transition-state theory on r²SCAN+rVV10 gives the reaction O-H* + MoCl5 → O-MoCl4* + HCl at a full inhibitor layer of (dimethylamino)trimethylsilane (bound by SiMe3(NMe2) + H* → SiC3H9* + C2H7N; 2.8 per nm²) on amorphous SiO2 surface with an OH density of 4.1 nm⁻² (1.45 nm² supercell, gas pressure 10 Pa) (remark: not checked against measurements; an unconfirmed saddle; one patch of a glass that a learned potential made; the slab has a lower form; with estimated vibrations) a log10 of the prefactor of the reaction from the adsorbed state in s⁻¹ (400 °C) of 12.2 and a log10 of the rate constant of the reaction from the adsorbed state in s⁻¹ (400 °C) of -4.0.